Task: estimate the PBEsol result for CsPbBr2I in Amm2, orthorhombic (+3% uniaxial strain along [100]).
Answer: average electron effective mass 0.20 m_0

Q: What does PBE give for InYAl2N4 in P-42m, tetragonal (+1.5% biaxial strain in the (110) plane)?
A: The average electron effective mass is 0.21 m_0.

Q: What does PBE+D3 give for Cs2BaPbBr6 in P4/mmm, tetragonal?
A: The average electron effective mass is 0.29 m_0.

Q: What does LAK give for Ge3Si3N8 in C2, monoclinic?
A: The average electron effective mass is 0.36 m_0.